Simulation summary

Within Boltzmann equation in r²SCAN, O4RhTa in I41md (temperature: 300) is found to have an average κL (r2SCAN, 300 K) of 14.8 W/m-K, a lattice thermal conductivity along the least conductive direction at 300 K (BTE, r2SCAN) of 14.68 W/m-K, a ratio of κL in the most conductive direction to that in the least conductive at 300 K (Boltzmann transport, r²SCAN) of 1.02, a mean ratio of phonon line width to phonon frequency at 300 K (DFT-BTE, r2SCAN) of 1.04 % and a fractional contribution of intermode tunnelling to κph at T = 300 K from the phonon Boltzmann equation in r2SCAN of 2.58 %. ScTi4Ni4CuSn5 in R3m (temperature: 300) was studied in Boltzmann equation in r²SCAN, where its average κL (r2SCAN, 300 K) equals 11.2 W/m-K, its lattice thermal conductivity along the least conductive direction at 300 K (BTE, r2SCAN) equals 9.93 W/m-K, its ratio of κL in the most conductive direction to that in the least conductive at 300 K (Boltzmann transport, r²SCAN) equals 1.20, its mean ratio of phonon line width to phonon frequency at 300 K (DFT-BTE, r2SCAN) equals 0.59 % and its fractional contribution of intermode tunnelling to κph at T = 300 K from the phonon Boltzmann equation in r2SCAN equals 1.97 %. Al4CuSb3Te2 in I-4m2 (temperature: 300) was studied in Boltzmann equation in r²SCAN, where its average κL (r2SCAN, 300 K) equals 15.4 W/m-K, its lattice thermal conductivity along the least conductive direction at 300 K (BTE, r2SCAN) equals 9.61 W/m-K, its ratio of κL in the most conductive direction to that in the least conductive at 300 K (Boltzmann transport, r²SCAN) equals 1.90, its mean ratio of phonon line width to phonon frequency at 300 K (DFT-BTE, r2SCAN) equals 0.77 % and its fractional contribution of intermode tunnelling to κph at T = 300 K from the phonon Boltzmann equation in r2SCAN equals 0.59 %. HfO6Ti2 in Pbcn (temperature: 300) was studied in Boltzmann equation in r²SCAN, where its average κL (r2SCAN, 300 K) equals 2.3 W/m-K, its lattice thermal conductivity along the least conductive direction at 300 K (BTE, r2SCAN) equals 1.91 W/m-K, its ratio of κL in the most conductive direction to that in the least conductive at 300 K (Boltzmann transport, r²SCAN) equals 1.49, its mode-averaged phonon linewidth normalized by frequency at 300 K with the r2SCAN meta-GGA equals 3.1 % and its fractional contribution of intermode tunnelling to κph at T = 300 K from the phonon Boltzmann equation in r2SCAN equals 33.00 %. Within Boltzmann equation in r²SCAN, AlCNSi in P3m1 (temperature: 300) is found to have an average κL (r2SCAN, 300 K) of 288.4 W/m-K, a lattice thermal conductivity along the least conductive direction at 300 K (BTE, r2SCAN) of 227.04 W/m-K, a ratio of κL in the most conductive direction to that in the least conductive at 300 K (Boltzmann transport, r²SCAN) of 1.41, a mean ratio of phonon line width to phonon frequency at 300 K (DFT-BTE, r2SCAN) of 0.19 % and a fractional contribution of intermode tunnelling to κph at T = 300 K from the phonon Boltzmann equation in r2SCAN of 0.02 %. Within Boltzmann equation in r²SCAN, ordered W0.5Mo0.5N2 in P-6m2 (temperature: 300) is found to have an average κL (r2SCAN, 300 K) of 131.1 W/m-K, a lattice thermal conductivity along the least conductive direction at 300 K (BTE, r2SCAN) of 96.63 W/m-K, a ratio of κL in the most conductive direction to that in the least conductive at 300 K (Boltzmann transport, r²SCAN) of 1.53, a mean ratio of phonon line width to phonon frequency at 300 K (DFT-BTE, r2SCAN) of 0.22 % and a fractional contribution of intermode tunnelling to κph at T = 300 K from the phonon Boltzmann equation in r2SCAN of 0.02 %. CdGeO6Te in P312 (temperature: 300) was studied in Boltzmann equation in r²SCAN, where its average κL (r2SCAN, 300 K) equals 9.2 W/m-K, its lattice thermal conductivity along the least conductive direction at 300 K (BTE, r2SCAN) equals 5.90 W/m-K, its ratio of κL in the most conductive direction to that in the least conductive at 300 K (Boltzmann transport, r²SCAN) equals 1.83, its mean ratio of phonon line width to phonon frequency at 300 K (DFT-BTE, r2SCAN) equals 1.04 % and its fractional contribution of intermode tunnelling to κph at T = 300 K from the phonon Boltzmann equation in r2SCAN equals 2.14 %. La2RhIrO6 in C2/m (temperature: 300) was studied in Boltzmann equation in r²SCAN, where its average κL (r2SCAN, 300 K) equals 18.1 W/m-K, its lattice thermal conductivity along the least conductive direction at 300 K (BTE, r2SCAN) equals 12.32 W/m-K, its ratio of κL in the most conductive direction to that in the least conductive at 300 K (Boltzmann transport, r²SCAN) equals 2.16, its mean ratio of phonon line width to phonon frequency at 300 K (DFT-BTE, r2SCAN) equals 1.02 % and its fractional contribution of intermode tunnelling to κph at T = 300 K from the phonon Boltzmann equation in r2SCAN equals 1.35 %. B2K2S5 in Pbcn (temperature: 300) was studied in Boltzmann equation in r²SCAN (remark: relaxed again to a volume 9% smaller than its try's), where its average κL (r2SCAN, 300 K) equals 0.47 W/m-K, its lattice thermal conductivity along the least conductive direction at 300 K (BTE, r2SCAN) equals 0.46 W/m-K, its ratio of κL in the most conductive direction to that in the least conductive at 300 K (Boltzmann transport, r²SCAN) equals 1.09, its mean ratio of phonon line width to phonon frequency at 300 K (DFT-BTE, r2SCAN) equals 7.76 % and its fractional contribution of intermode tunnelling to κph at T = 300 K from the phonon Boltzmann equation in r2SCAN equals 48.62 %. CaCdHf2O6 in R3 (temperature: 300) was studied in Boltzmann equation in r²SCAN, where its average κL (r2SCAN, 300 K) equals 7 W/m-K, its lattice thermal conductivity along the least conductive direction at 300 K (BTE, r2SCAN) equals 5.61 W/m-K, its ratio of κL in the most conductive direction to that in the least conductive at 300 K (Boltzmann transport, r²SCAN) equals 1.38, its mean ratio of phonon line width to phonon frequency at 300 K (DFT-BTE, r2SCAN) equals 2.05 % and its fractional contribution of intermode tunnelling to κph at T = 300 K from the phonon Boltzmann equation in r2SCAN equals 3.61 %. Within Boltzmann equation in r²SCAN, AuInTi in F-43m (temperature: 300) is found to have an average κL (r2SCAN, 300 K) of 13.15 W/m-K, a lattice thermal conductivity along the least conductive direction at 300 K (BTE, r2SCAN) of 13.15 W/m-K, a ratio of κL in the most conductive direction to that in the least conductive at 300 K (Boltzmann transport, r²SCAN) of 1.00, a mean ratio of phonon line width to phonon frequency at 300 K (DFT-BTE, r2SCAN) of 0.81 % and a fractional contribution of intermode tunnelling to κph at T = 300 K from the phonon Boltzmann equation in r2SCAN of 0.60 %. KNbO2 in P63/mmc (temperature: 300) was studied in Boltzmann equation in r²SCAN, where its average κL (r2SCAN, 300 K) equals 27.2 W/m-K, its lattice thermal conductivity along the least conductive direction at 300 K (BTE, r2SCAN) equals 9.93 W/m-K, its ratio of κL in the most conductive direction to that in the least conductive at 300 K (Boltzmann transport, r²SCAN) equals 3.61, its mean ratio of phonon line width to phonon frequency at 300 K (DFT-BTE, r2SCAN) equals 0.70 % and its fractional contribution of intermode tunnelling to κph at T = 300 K from the phonon Boltzmann equation in r2SCAN equals 0.00 %. AlCuTe2 in P-4m2 (temperature: 300) was studied in Boltzmann equation in r²SCAN, where its average κL (r2SCAN, 300 K) equals 12.9 W/m-K, its lattice thermal conductivity along the least conductive direction at 300 K (BTE, r2SCAN) equals 10.65 W/m-K, its ratio of κL in the most conductive direction to that in the least conductive at 300 K (Boltzmann transport, r²SCAN) equals 1.31, its mean ratio of phonon line width to phonon frequency at 300 K (DFT-BTE, r2SCAN) equals 0.93 % and its fractional contribution of intermode tunnelling to κph at T = 300 K from the phonon Boltzmann equation in r2SCAN equals 0.24 %. Measurements on AlCuTe2 (chalcopyrite, I-42d) find a thermal conductivity of 0.032 W/(cm K). Within Boltzmann equation in r²SCAN, F6MgNi in R-3 (temperature: 300) is found to have an average κL (r2SCAN, 300 K) of 10.2 W/m-K, a lattice thermal conductivity along the least conductive direction at 300 K (BTE, r2SCAN) of 9.21 W/m-K, a ratio of κL in the most conductive direction to that in the least conductive at 300 K (Boltzmann transport, r²SCAN) of 1.33, a mean ratio of phonon line width to phonon frequency at 300 K (DFT-BTE, r2SCAN) of 1.84 % and a fractional contribution of intermode tunnelling to κph at T = 300 K from the phonon Boltzmann equation in r2SCAN of 3.29 %. marcasite-type RuTe2 (temperature: 300) was studied in Boltzmann equation in r²SCAN, where its average κL (r2SCAN, 300 K) equals 23.3 W/m-K, its lattice thermal conductivity along the least conductive direction at 300 K (BTE, r2SCAN) equals 21.16 W/m-K, its ratio of κL in the most conductive direction to that in the least conductive at 300 K (Boltzmann transport, r²SCAN) equals 1.24, its mean ratio of phonon line width to phonon frequency at 300 K (DFT-BTE, r2SCAN) equals 0.20 % and its fractional contribution of intermode tunnelling to κph at T = 300 K from the phonon Boltzmann equation in r2SCAN equals 0.17 %. CoS2Zn in P-4m2 (temperature: 300) was studied in Boltzmann equation in r²SCAN (remark: without scattering by spins), where its average κL (r2SCAN, 300 K) equals 43.0 W/m-K, its lattice thermal conductivity along the least conductive direction at 300 K (BTE, r2SCAN) equals 40.37 W/m-K and its ratio of κL in the most conductive direction to that in the least conductive at 300 K (Boltzmann transport, r²SCAN) equals 1.10. Within Boltzmann equation in r²SCAN, Ac2O3 in Cmcm (temperature: 300) is found to have an average κL (r2SCAN, 300 K) of 2.64 W/m-K, a lattice thermal conductivity along the least conductive direction at 300 K (BTE, r2SCAN) of 1.95 W/m-K, a ratio of κL in the most conductive direction to that in the least conductive at 300 K (Boltzmann transport, r²SCAN) of 1.81, a mean ratio of phonon line width to phonon frequency at 300 K (DFT-BTE, r2SCAN) of 3.69 % and a fractional contribution of intermode tunnelling to κph at T = 300 K from the phonon Boltzmann equation in r2SCAN of 12.68 %. Within Boltzmann equation in r²SCAN, InO6RhTe in P42nm (temperature: 300) is found to have an average κL (r2SCAN, 300 K) of 15.7 W/m-K, a lattice thermal conductivity along the least conductive direction at 300 K (BTE, r2SCAN) of 14.43 W/m-K, a ratio of κL in the most conductive direction to that in the least conductive at 300 K (Boltzmann transport, r²SCAN) of 1.27, a mean ratio of phonon line width to phonon frequency at 300 K (DFT-BTE, r2SCAN) of 0.88 % and a fractional contribution of intermode tunnelling to κph at T = 300 K from the phonon Boltzmann equation in r2SCAN of 2.44 %. Within Boltzmann equation in r²SCAN, FeGe2NiV2 in P-4m2 (temperature: 300) is found to have an average κL (r2SCAN, 300 K) of 24.5 W/m-K, a lattice thermal conductivity along the least conductive direction at 300 K (BTE, r2SCAN) of 21.62 W/m-K, a ratio of κL in the most conductive direction to that in the least conductive at 300 K (Boltzmann transport, r²SCAN) of 1.20, a mean ratio of phonon line width to phonon frequency at 300 K (DFT-BTE, r2SCAN) of 0.39 % and a fractional contribution of intermode tunnelling to κph at T = 300 K from the phonon Boltzmann equation in r2SCAN of 0.52 %. BMoO3 in R-3c (temperature: 300) was studied in Boltzmann equation in r²SCAN (remark: without scattering by spins), where its average κL (r2SCAN, 300 K) equals 33.0 W/m-K, its lattice thermal conductivity along the least conductive direction at 300 K (BTE, r2SCAN) equals 30.62 W/m-K and its ratio of κL in the most conductive direction to that in the least conductive at 300 K (Boltzmann transport, r²SCAN) equals 1.12. half-Heusler PtSnTi (temperature: 300) was studied in Boltzmann equation in r²SCAN, where its average κL (r2SCAN, 300 K) equals 18.9 W/m-K, its lattice thermal conductivity along the least conductive direction at 300 K (BTE, r2SCAN) equals 18.92 W/m-K, its ratio of κL in the most conductive direction to that in the least conductive at 300 K (Boltzmann transport, r²SCAN) equals 1.00, its mean ratio of phonon line width to phonon frequency at 300 K (DFT-BTE, r2SCAN) equals 0.54 % and its fractional contribution of intermode tunnelling to κph at T = 300 K from the phonon Boltzmann equation in r2SCAN equals 0.40 %. Within Boltzmann equation in r²SCAN, O6PtTeZn in P42nm (temperature: 300) is found to have an average κL (r2SCAN, 300 K) of 17.5 W/m-K, a lattice thermal conductivity along the least conductive direction at 300 K (BTE, r2SCAN) of 16.32 W/m-K, a ratio of κL in the most conductive direction to that in the least conductive at 300 K (Boltzmann transport, r²SCAN) of 1.21, a mean ratio of phonon line width to phonon frequency at 300 K (DFT-BTE, r2SCAN) of 0.86 % and a fractional contribution of intermode tunnelling to κph at T = 300 K from the phonon Boltzmann equation in r2SCAN of 1.95 %. Within Boltzmann equation in r²SCAN, In3GaSe3 in Pnnm (temperature: 300) is found to have an average κL (r2SCAN, 300 K) of 0.87 W/m-K, a lattice thermal conductivity along the least conductive direction at 300 K (BTE, r2SCAN) of 0.43 W/m-K, a ratio of κL in the most conductive direction to that in the least conductive at 300 K (Boltzmann transport, r²SCAN) of 3.04, a mean ratio of phonon line width to phonon frequency at 300 K (DFT-BTE, r2SCAN) of 3.31 % and a fractional contribution of intermode tunnelling to κph at T = 300 K from the phonon Boltzmann equation in r2SCAN of 13.68 %. O16Po7Pt in C2 (temperature: 300) was studied in Boltzmann equation in r²SCAN, where its average κL (r2SCAN, 300 K) equals 1.57 W/m-K, its lattice thermal conductivity along the least conductive direction at 300 K (BTE, r2SCAN) equals 1.47 W/m-K, its ratio of κL in the most conductive direction to that in the least conductive at 300 K (Boltzmann transport, r²SCAN) equals 1.20, its mode-averaged phonon linewidth normalized by frequency at 300 K with the r2SCAN meta-GGA equals 3.3 % and its fractional contribution of intermode tunnelling to κph at T = 300 K from the phonon Boltzmann equation in r2SCAN equals 38.78 %. Within Boltzmann equation in r²SCAN, wurtzite CdS in P63mc (temperature: 300) is found to have an average κL (r2SCAN, 300 K) of 13.4 W/m-K, a lattice thermal conductivity along the least conductive direction at 300 K (BTE, r2SCAN) of 12.91 W/m-K, a ratio of κL in the most conductive direction to that in the least conductive at 300 K (Boltzmann transport, r²SCAN) of 1.10, a mean ratio of phonon line width to phonon frequency at 300 K (DFT-BTE, r2SCAN) of 0.78 % and a fractional contribution of intermode tunnelling to κph at T = 300 K from the phonon Boltzmann equation in r2SCAN of 0.30 %. In experiments on CdS (P63mc), the thermal conductivity is 0.16 W/(cm K), or 16 W/(m K) (wurtzite, 298 K). Within Boltzmann equation in r²SCAN, calcite BLuO3 (temperature: 300) is found to have an average κL (r2SCAN, 300 K) of 8.9 W/m-K, a lattice thermal conductivity along the least conductive direction at 300 K (BTE, r2SCAN) of 8.58 W/m-K, a ratio of κL in the most conductive direction to that in the least conductive at 300 K (Boltzmann transport, r²SCAN) of 1.10, a mean ratio of phonon line width to phonon frequency at 300 K (DFT-BTE, r2SCAN) of 1.66 % and a fractional contribution of intermode tunnelling to κph at T = 300 K from the phonon Boltzmann equation in r2SCAN of 2.55 %. Within Boltzmann equation in r²SCAN, B3O6Sm in Pca21 (temperature: 300) is found to have an average κL (r2SCAN, 300 K) of 7.3 W/m-K, a lattice thermal conductivity along the least conductive direction at 300 K (BTE, r2SCAN) of 5.61 W/m-K, a ratio of κL in the most conductive direction to that in the least conductive at 300 K (Boltzmann transport, r²SCAN) of 1.69, a mean ratio of phonon line width to phonon frequency at 300 K (DFT-BTE, r2SCAN) of 0.87 % and a fractional contribution of intermode tunnelling to κph at T = 300 K from the phonon Boltzmann equation in r2SCAN of 6.31 %. chalcopyrite ZnGeAs2 in I-42d (temperature: 300) was studied in Boltzmann equation in r²SCAN, where its average κL (r2SCAN, 300 K) equals 19.6 W/m-K, its lattice thermal conductivity along the least conductive direction at 300 K (BTE, r2SCAN) equals 19.37 W/m-K, its ratio of κL in the most conductive direction to that in the least conductive at 300 K (Boltzmann transport, r²SCAN) equals 1.04, its mean ratio of phonon line width to phonon frequency at 300 K (DFT-BTE, r2SCAN) equals 0.69 % and its fractional contribution of intermode tunnelling to κph at T = 300 K from the phonon Boltzmann equation in r2SCAN equals 1.20 %. Experiment gives ZnGeAs2 (I-42d) a thermal conductivity of 0.11 W/(cm K) (300 K). Within Boltzmann equation in r²SCAN, CGaGeN in P3m1 (temperature: 300) is found to have an average κL (r2SCAN, 300 K) of 179.4 W/m-K, a lattice thermal conductivity along the least conductive direction at 300 K (BTE, r2SCAN) of 163.11 W/m-K, a ratio of κL in the most conductive direction to that in the least conductive at 300 K (Boltzmann transport, r²SCAN) of 1.15, a mean ratio of phonon line width to phonon frequency at 300 K (DFT-BTE, r2SCAN) of 0.18 % and a fractional contribution of intermode tunnelling to κph at T = 300 K from the phonon Boltzmann equation in r2SCAN of 0.02 %. Within Boltzmann equation in r²SCAN, Al2F3H3 in P1 (temperature: 300) is found to have an average κL (r2SCAN, 300 K) of 18.6 W/m-K, a lattice thermal conductivity along the least conductive direction at 300 K (BTE, r2SCAN) of 15.67 W/m-K, a ratio of κL in the most conductive direction to that in the least conductive at 300 K (Boltzmann transport, r²SCAN) of 1.45, a mean ratio of phonon line width to phonon frequency at 300 K (DFT-BTE, r2SCAN) of 1.01 % and a fractional contribution of intermode tunnelling to κph at T = 300 K from the phonon Boltzmann equation in r2SCAN of 1.21 %. BeGeN2 in I-42d (temperature: 300) was studied in Boltzmann equation in r²SCAN, where its average κL (r2SCAN, 300 K) equals 79.0 W/m-K, its lattice thermal conductivity along the least conductive direction at 300 K (BTE, r2SCAN) equals 74.29 W/m-K, its ratio of κL in the most conductive direction to that in the least conductive at 300 K (Boltzmann transport, r²SCAN) equals 1.19, its mean ratio of phonon line width to phonon frequency at 300 K (DFT-BTE, r2SCAN) equals 0.22 % and its fractional contribution of intermode tunnelling to κph at T = 300 K from the phonon Boltzmann equation in r2SCAN equals 0.39 %. KSbSn in P63mc (temperature: 300) was studied in Boltzmann equation in r²SCAN, where its average κL (r2SCAN, 300 K) equals 2.24 W/m-K, its lattice thermal conductivity along the least conductive direction at 300 K (BTE, r2SCAN) equals 1.37 W/m-K, its ratio of κL in the most conductive direction to that in the least conductive at 300 K (Boltzmann transport, r²SCAN) equals 1.95, its mean ratio of phonon line width to phonon frequency at 300 K (DFT-BTE, r2SCAN) equals 2.20 % and its fractional contribution of intermode tunnelling to κph at T = 300 K from the phonon Boltzmann equation in r2SCAN equals 3.00 %.